DFT results

r2SCAN+rVV10 run on SiH3(NMe2) adsorbed on bare Si(111), with adatoms and rest atoms (2×2), coverage 0.65 per nm², intact (remark: at best metastable, as a reacted form is lower in r2SCAN+rVV10) finished: adsorbate net charge from Bader analysis = -0.01 e, adsorption-induced vacuum level shift = -1.28 eV
rev-vdW-DF2 run on cyclo-CH(O)CHCHCH2CHCH adsorbed on Rh(100) finished: q_ads (Bader) = -0.55 e, change in work function due to adsorption of one adsorbate per 1.16 nm² = -0.84 eV, upper end of the adsorbate's harmonic vibrational spectrum = 3040 cm^-1
rev-vdW-DF2 run on atomic I adsorbed on Co/Si-terminated CoSi(100) precovered with 1.9 (Cp) per nm², cell cross-section 1.56 nm^2 finished: q_ads (Bader) = -0.36 e, ΔWF on adsorption = 0.21 eV, upper end of the adsorbate's harmonic vibrational spectrum = 111 cm^-1
rev-vdW-DF2 run on CH3C(CH)(O)O adsorbed on Ir(100) finished: q_ads (Bader) = -0.98 e, change in work function due to adsorption of one adsorbate per 1.19 nm² = -0.47 eV, upper end of the adsorbate's harmonic vibrational spectrum = 3044 cm^-1
r2SCAN+rVV10 run on CO2 adsorption on Ge(100)-2×1 with a single H on each atom of every dimer, coverage 0.78 × 10¹⁴ cm⁻², molecular state finished: adsorbate net charge from Bader analysis = -0.04 e, adsorption-induced vacuum level shift = 0.04 eV
rev-vdW-DF2 run on HI* on PhEt-covered Mo(110) (1.7 PhEt nm⁻²), 1.75 nm² cell, PhEt: ethylbenzene (remark: the search may have missed a lower arrangement of the layer) finished: q_ads (Bader) = -0.29 e, ΔWF on adsorption = 0.03 eV, upper end of the adsorbate's harmonic vibrational spectrum = 1104 cm^-1
r2SCAN+rVV10 run on iPrOH adsorbed on bare GaN(10-10), coverage 1.01 × 10¹⁴ cm⁻², molecular state (remark: at best metastable, as a reacted form is lower in r2SCAN+rVV10) finished: adsorbate net charge from Bader analysis = -0.01 e, adsorption-induced vacuum level shift = -0.63 eV
rev-vdW-DF2 run on NiCl adsorbed on Ni-terminated δ-Ni2Si(100) (axes b < a < c) precovered with 3.8 N(CH3)2 per nm², 1.05 nm² cell (remark: the layer rearranges into a higher form than its reference, and a lower one may exist) finished: q_ads (Bader) = -0.25 e, ΔWF on adsorption = 0.12 eV, upper end of the adsorbate's harmonic vibrational spectrum = 361 cm^-1